{"compound": "amorphous Al2O3 with 7.2 F per nm²", "system": "etch step *AlF2 + HF(g) → *AlF2-F + H (on 1 O) (HF splitting its H-F bond), at a site with one Al that starts bonded to F at 1.65, F at 1.72, O at 1.79 and O at 1.82 Å, 1.11 nm² cell", "method": "HSE06-D3(BJ)//r2SCAN+rVV10", "remark": "not checked against measurements; a higher saddle may lie on the way; a lower path may exist; one patch of a glass that a learned potential made; one site of one small amorphous model; the surface is metastable, as it has a lower form", "E_act (adsorbed reactants → TS) [eV]": 0.98, "ΔE‡ measured from the separated reactants [eV]": 0.08, "backward activation energy E_a,b [eV]": 1.02}
{"compound": "Ge(100)-(2×1), with one F on each dimer atom", "system": "etch step (*Ge)2(*GeF)GeF + Cl2(g) → (*Ge)2GeClF + *GeClF (Cl2 breaking the Ge-Ge dimer bond), 1.28 nm² cell", "method": "HSE06-D3(BJ)//r2SCAN+rVV10", "remark": "r2SCAN+rVV10 missed its lab check on barriers; a lower path may exist; a state is metallic, and so sensitive to the k-mesh; its electronic state is in doubt", "E_act (adsorbed reactants → TS) [eV]": 1.27, "ΔE‡ measured from the separated reactants [eV]": 1.06, "backward activation energy E_a,b [eV]": 4.36, "effective activation energy E_a,eff (greatest rise from any state to any later state) [eV]": 1.27}
{"compound": "bare TiN(100)", "system": "reaction TaCl5 → TaCl4* + Cl* (dissociative adsorption), 1.16 nm² cell", "method": "RPBE//r2SCAN+rVV10", "remark": "r2SCAN+rVV10 missed its lab check on barriers", "barrier height referenced to the adsorbed state [eV]": 1.04, "apparent barrier referenced to separated reactants [eV]": -1.11, "ΔE‡_rev [eV]": 0.87}
{"compound": "H/Si(110) surface, H-covered everywhere but the reaction site", "system": "reaction SiH4(g) → SiH3* + H* (dissociative adsorption) at two top atoms that face each other across a trough (bare Si and bare Si), 1.25 nm² supercell", "method": "HSE06-D3(BJ)//r2SCAN+rVV10", "remark": "r2SCAN+rVV10 missed its lab check on barriers; a barrierless path may exist", "barrier height referenced to the adsorbed state [eV]": 0.12, "apparent barrier referenced to separated reactants [eV]": -0.16, "ΔE‡_rev [eV]": 2.35, "ΔE‡_overall, largest rise from any state to a subsequent one [eV]": 0.12}
{"compound": "α-cristobalite SiO2(101) with 4.9 single silanols per nm²", "system": "etch step (*O)3Si(OH) + HF(g) + HF(g) → (*O)3SiF + HF(g) + H2O(g) (HF replacing OH, with a second HF as the proton's relay), 1.63 nm² cell", "method": "RPBE//r2SCAN+rVV10", "remark": "r2SCAN+rVV10 missed its lab check on barriers", "E(TS) − E(adsorbed state) [eV]": 1.19, "overall barrier height with desorption, max(E_j − E_i) for state j after state i [eV]": 1.19}
{"compound": "Si3N4 (amorphous, surface NH2: 4.3 nm⁻², surface NH: 4.3 nm⁻²)", "system": "etch step (*N)2(*NH)Si(OH) + H2O(g) → (*N)(*NH)Si(OH)2 + *NH (H2O breaking the Si-N back bond (to *N)), cleavage of the 1.86 Å bond of the Si initially coordinated by O at 1.64 Å and N at 1.71, 1.79 and 1.86 Å, cell area 1.16 nm²", "method": "RPBE//r2SCAN+rVV10", "remark": "r2SCAN+rVV10 missed its lab check on barriers; a higher saddle may lie on the way; its edge-sharing tetrahedra may be unusually reactive; one patch of a glass that a learned potential made; one site of one small amorphous model; the surface is metastable, as it has a lower form", "E_act (adsorbed reactants → TS) [eV]": 1.77, "ΔE‡ measured from the separated reactants [eV]": 1.41, "backward activation energy E_a,b [eV]": 2.72}
{"compound": "hydroxylated m-HfO2(-111) surface with 2.3 nm⁻² terminal and 2.3 nm⁻² bridging OH", "system": "reaction O-InMe2* + H2O → O-InMe(OH)* + CH4 (co-reactant's ligand exchange; following O-H* + InMe3 → O-InMe2* + CH4; the grafted In is bonded to one O and one OH of the surface), cell area 1.31 nm²", "method": "HSE06-D3(BJ)//r2SCAN+rVV10", "remark": "r2SCAN+rVV10 missed its lab check on barriers; a higher saddle may lie on the way; a lower path may exist; the barrier may be largely the molecule's release from another site", "E_act (adsorbed reactants → TS) [eV]": 1.26, "E(TS) − E(separated reactants) [eV]": -0.05, "E(TS) − E(adsorbed products) [eV]": 1.74}
{"compound": "2×1-reconstructed Si0.5Ge0.5(100) surface, one Cl per dimer atom", "system": "etch step (*Ge)GeCl3 + *Ge-Cl → *Ge + *Ge + GeCl4(g) (GeCl4 leaving, with a neighbour's Cl; once the site has reacted with 2 Cl2), initial bond lengths of one Ge at the site: Ge–Cl 2.17, 2.17 and 2.18 Å, Ge–Ge 2.57 Å, 1.22 nm² surface cell", "method": "RPBE//r2SCAN+rVV10", "remark": "r2SCAN+rVV10 missed its lab check on barriers; a lower path may exist; includes the strain of a crowded layer; one random arrangement of the alloy", "activation barrier from an intermediate [eV]": 0.19, "reverse reaction barrier with the products still adsorbed [eV]": 2.23}
{"compound": "Ta(110) with a terrace F coverage of 7.3 nm⁻²", "system": "etch step *TaOF + *F → TaOF2(g) (the Ta is an adatom, and takes F from the terrace), 1.23 nm² supercell", "method": "rev-vdW-DF2//r2SCAN+rVV10", "remark": "not checked against measurements; a higher saddle may lie on the way; its electronic state is in doubt", "activation energy [eV]": 0.83, "reverse reaction barrier with the products still adsorbed [eV]": 0.61}
{"compound": "fluorinated rutile TiO2(110) (5.2 terminal F/nm², 5.2 bridging F/nm²)", "system": "etch step *TiF + HCl(g) → *TiF-Cl + H (on 1 O) (HCl splitting its H-Cl bond), 1.15 nm² supercell", "method": "rev-vdW-DF2//r2SCAN+rVV10", "remark": "not checked against measurements; sensitive to the slab's thickness; the surface is metastable, as it has a lower form", "E(TS) − E(adsorbed state) [eV]": 1.48, "energy of the TS referenced to the separated reactants [eV]": 1.30, "activation barrier in the reverse direction [eV]": 0.18, "max_(i<j) (E_j − E_i) along the reaction path [eV]": 1.48}
{"compound": "amorphous Ta2O5 with 4.7 OH per nm²", "system": "reaction O-Ti(OiPr)3* + H2O → O-Ti(OH)(OiPr)2* + iPrOH (co-reactant's ligand exchange; following O-H* + Ti(OiPr)4 → O-Ti(OiPr)3* + iPrOH; the grafted Ti is bonded to two O and one OH of the surface), 1.27 nm² cell", "method": "rev-vdW-DF2//r2SCAN+rVV10", "remark": "r2SCAN+rVV10 missed its lab check on barriers; one patch of a glass that a learned potential made; the barrier may be largely the molecule's release from another site", "barrier height referenced to the adsorbed state [eV]": 0.80, "apparent barrier referenced to separated reactants [eV]": 0.19, "reverse activation barrier measured from the adsorbed final state [eV]": 0.03}
{"compound": "otherwise H-covered 4H-SiC(000-1)", "system": "reaction PH3(g) → PH2* + H* (dissociative adsorption) at two neighbouring top atoms (bare C and bare C), 0.98 nm² cell", "method": "r2SCAN+rVV10", "remark": "this method missed its lab check on barriers; a spin crossing wasn't calculated", "barrier height referenced to the adsorbed state [eV]": 0.03, "apparent barrier referenced to separated reactants [eV]": -1.58, "ΔE‡_rev [eV]": 2.32}
{"compound": "five-coordinate site of α-AlF3(01-12)", "system": "ligand transfer F* + BCl3 → Cl* + BFCl2, which hands Cl to a top Al atom (originally bonded to 5 F; already with 1 Cl in place of as many F), 1.92 nm² supercell", "method": "r2SCAN+rVV10", "remark": "this method missed its lab check on barriers; no saddle was found; other bonds change too; the ligand ends on another atom", "E(TS) − E(adsorbed state) [eV]": 0.59}
{"compound": "hydrogenated amorphous silicon, with 10% H (modelled as H12Si108)", "system": "reaction Si-Si + H2S → Si-SH + H-Si of one molecule with one Si-Si bond, at the bond with the lowest transition state found", "method": "PBE0-D3(BJ) on r2SCAN+rVV10 geometries", "remark": "barely checked against measurements; a learned potential made the glass; probably about 0.2 eV too low, to judge by coupled cluster on molecules", "energy barrier relative to the most stable pre-reaction complex at the bond [eV]": 0.80}
{"compound": "rutile SnO2(110), hydroxylated with 4.7 terminal OH/nm² and 4.7 bridging OH/nm²", "system": "reaction O-H* + SnMe(NMe2)3 → O-SnMe(NMe2)2* + HNMe2 (first ligand exchange), 1.29 nm² supercell", "method": "r2SCAN+rVV10", "remark": "this method missed its lab check on barriers; no saddle was found; sensitive to the slab's thickness; the barrier from the intact adsorbed state is unknown", "activation barrier relative to the start of the reaction pathway [eV]": 0.00, "overall kinetic barrier for reaction and desorption (largest cumulative climb between any state and a later one) [eV]": 0.66}
{"compound": "LiF(100) slab", "system": "ligand transfer F* + HfCl4 → Cl* + HfFCl3, which hands Cl to a top Li atom (originally bonded to 5 F), 1.18 nm² supercell", "method": "rev-vdW-DF2//r2SCAN+rVV10", "remark": "r2SCAN+rVV10 missed its lab check on barriers; no saddle was found", "E(TS) − E(adsorbed state) [eV]": 0.92}
{"compound": "non-crystalline Al2SiO5", "system": "reaction Si-O + HCl → Si-Cl + H-O of one molecule with one Si-O bond, mean value for 2 representative bonds", "method": "r2SCAN on r2SCAN+rVV10 geometries", "remark": "barely checked against measurements; a learned potential made the glass; probably about 0.2 eV too low, to judge by coupled cluster on molecules; the search is unsure in glasses with a metal; many such bonds gave no path; the molecule may have easier ways to react; at some sites it includes the molecule's move from another atom, where it may react more easily", "energy barrier relative to the most stable pre-reaction complex at the bond [eV]": 2.16}
{"compound": "clean (0001) face of hexagonal-phase La2O3", "system": "ligand transfer O* + SF4 → O-SF3* + F*, which hands F to a top La atom (originally bonded to 6 O), 1.20 nm² supercell", "method": "r2SCAN+rVV10", "remark": "not checked against measurements", "E(TS) − E(adsorbed state) [eV]": 0.01, "energy of the TS referenced to the separated reactants [eV]": -1.48, "activation barrier in the reverse direction [eV]": 0.40}
{"compound": "hydroxylated m-ZrO2(-111) with 4.5 bridging OH groups per nm²", "system": "reaction O-Zr(C5H5)(NMe2)2* → O-ZrH(C5H5)(NMe2)* + MeN=CH2 (β-hydride elimination; following O-H* + ZrCp(NMe2)3 → O-Zr(C5H5)(NMe2)2* + HNMe2; the grafted Zr is bonded to two O of the surface), 1.33 nm² supercell", "method": "rev-vdW-DF2//r2SCAN+rVV10", "remark": "not checked against measurements; a lower path may exist; the saddle may be that of another motion", "activation energy [eV]": 2.12, "reverse activation barrier measured from the adsorbed final state [eV]": 1.26}